First-principles data

According to HSE06, the Ag₂HgSiSe₄(100) surface (space group I4̄2m) (11.7 Å thick film) has a calculated E_gap of 1.61 eV.